Calculated properties

Task: estimate the r²SCAN with semicore states result for an O atom (bonded to 3 In and 1 Zn at 2.01 to 2.19 Å) in amorphous In-Ga-Zn-O (In:Ga:Zn = 3:1:2) (quenched structure 5, no defects) (remark: such values missed their lab check; a learned potential made the glass; the sign means little, as η is near 1).
Answer: electric quadrupole coupling constant C_Q of the O-17 nucleus 2.27 MHz

Task: estimate the LAK on r²SCAN geometries result for an O atom (bonded to 2 Ga and 1 Zn; 2.28 Å from the defect) at an O vacancy holding one H (charge -1; as H on metal; the missing O was bonded to 2 Ga and 1 Zn; nearest metals Zn at 1.4 Å, Ga at 1.4 Å, Ga at 2.0 Å, Zn at 3.4 Å and Zn at 3.7 Å) in a-InGaZnO4 cooled at a rate of 3 × 10¹² K/s (remark: such values missed their lab check; a learned potential made the glass; it may ionize in a larger cell; metals trap two of the electrons, and in HSE06 such forms are almost never as stable as charge +1).
Answer: electric quadrupole coupling constant C_Q of the O-17 nucleus -6.12 MHz

Q: What does DFT-r2SCAN give for an O atom (bonded to 1 In and 3 Zn; 3.68 Å from the defect) at interstitial H (charge -1; as a hydroxyl; nearest metals Zn at 2.4 Å, Zn at 2.5 Å, In at 2.6 Å, In at 2.6 Å and In at 3.1 Å) in amorphous In-Ga-Zn-O (In:Ga:Zn = 5:1:6) (remark: such values missed their lab check; a learned potential made the glass; it may ionize in a larger cell; metals trap two of the electrons, and in HSE06 such forms are almost never as stable as charge +1; includes a lasting rearrangement of the glass)?
A: The electric quadrupole coupling constant C_Q of the O-17 nucleus is 2.58 MHz and the ηQ is 0.27.

Q: What does HSE06 on r²SCAN geometries give for an O atom (bonded to 1 In, 2 Ga and 1 Zn at 1.87 to 2.39 Å) in amorphous In-Ga-Zn-O (In:Ga:Zn = 1:3:2) (quenched structure 7, no defects) (remark: such values missed their lab check; a learned potential made the glass)?
A: The electric quadrupole coupling constant C_Q of the O-17 nucleus is 3.00 MHz.

Task: estimate the LAK on r²SCAN geometries result for an O atom (bonded to 3 In and 1 Ga; 3.24 Å from the defect) at interstitial H (charge -1; as a hydroxyl; nearest metals In at 2.7 Å, In at 2.7 Å, In at 2.7 Å, In at 2.8 Å and In at 2.9 Å) in amorphous In-Ga mixed oxide with a molar In-to-Ga ratio of 3:1 (remark: such values missed their lab check; a learned potential made the glass; it may ionize in a larger cell; metals trap two of the electrons, and in HSE06 such forms are almost never as stable as charge +1).
Answer: electric quadrupole coupling constant C_Q of the O-17 nucleus 2.02 MHz

Q: What does LAK on r²SCAN geometries give for an O atom (bonded to 2 In and 1 Zn; 3.16 Å from the defect) at interstitial H (charge -1; as a hydroxyl; nearest metals In at 2.5 Å, Zn at 2.5 Å, In at 2.6 Å, In at 2.6 Å and Zn at 2.7 Å) in amorphous In-Ga-Zn oxide (In:Ga:Zn = 2:1:1) (remark: such values missed their lab check; a learned potential made the glass; metals trap two of the electrons, and in HSE06 such forms are almost never as stable as charge +1)?
A: The electric quadrupole coupling constant C_Q of the O-17 nucleus is 3.68 MHz.

Task: estimate the DFT-r2SCAN result for an O atom (bonded to 3 In and 1 Ga at 1.98 to 2.18 Å) in amorphous In-Ga-Zn-O (In:Ga:Zn = 3:1:1) (quenched structure 4, no defects) (remark: such values missed their lab check; a learned potential made the glass).
Answer: electric quadrupole coupling constant C_Q of the O-17 nucleus 1.74 MHz and ηQ 0.50

Q: What does DFT-r2SCAN give for an O atom (bonded to 1 Ga and 2 Zn; to 1 In, 1 Ga and 2 Zn without the defect; 2.70 Å from the defect) at an O vacancy holding two H (charge 0; as two H on metals; the missing O was bonded to 3 In and 1 Zn; nearest metals In at 2.1 Å, Zn at 2.3 Å, In at 2.5 Å, In at 2.6 Å and Zn at 3.4 Å) in amorphous In-Ga-Zn oxide (In:Ga:Zn = 1:1:2) (remark: such values missed their lab check; a learned potential made the glass; includes a lasting rearrangement of the glass)?
A: The electric quadrupole coupling constant C_Q of the O-17 nucleus is 5.65 MHz and the ηQ is 0.29.

Task: estimate the HSE06 on r²SCAN geometries result for an O atom (bonded to 1 In and 3 Zn; 3.87 Å from the defect) at an O vacancy holding one H (charge +1; as H on metal; the missing O was bonded to 1 In, 1 Ga and 1 Zn; nearest metals Ga at 1.8 Å, In at 2.1 Å, Zn at 2.4 Å, In at 3.2 Å and Zn at 3.3 Å) in amorphous In-Ga-Zn-O (In:Ga:Zn = 4:2:3) (remark: such values missed their lab check; a learned potential made the glass; the sign means little, as η is near 1).
Answer: electric quadrupole coupling constant C_Q of the O-17 nucleus -1.60 MHz

Task: estimate the HSE06 on r²SCAN geometries result for an O atom (bonded to 1 In and 2 Ga; 2.84 Å from the defect) at an O vacancy holding one H (charge -1; as H on metal; the missing O was bonded to 1 In, 1 Ga and 1 Zn; nearest metals In at 2.0 Å, Zn at 2.1 Å, Ga at 2.6 Å, Ga at 3.2 Å and Zn at 3.5 Å) in amorphous In-Ga-Zn-O (In:Ga:Zn = 1:2:1) (remark: such values missed their lab check; a learned potential made the glass; metals trap two of the electrons, and in HSE06 such forms are almost never as stable as charge +1; includes a lasting rearrangement of the glass).
Answer: electric quadrupole coupling constant C_Q of the O-17 nucleus 5.00 MHz

Q: What does DFT-r2SCAN give for an O atom (bonded to 4 In; 2.58 Å from the defect) at an O vacancy holding two H (charge 0; as two H on metals; the missing O was bonded to 4 In; nearest metals In at 2.0 Å, In at 2.2 Å, In at 2.3 Å, In at 2.6 Å and In at 3.7 Å) in amorphous In2O3 (a-In2O3) (remark: such values missed their lab check; a learned potential made the glass)?
A: The electric quadrupole coupling constant C_Q of the O-17 nucleus is -1.20 MHz and the ηQ is 0.49.

Q: What does HSE06 on r²SCAN geometries give for an O atom (bonded to 1 In, 1 Ga and 2 Zn at 1.86 to 2.16 Å) in amorphous In-Ga-Zn-O (In:Ga:Zn = 2:2:1) (quenched structure 8, no defects) (remark: such values missed their lab check; a learned potential made the glass)?
A: The electric quadrupole coupling constant C_Q of the O-17 nucleus is 2.89 MHz.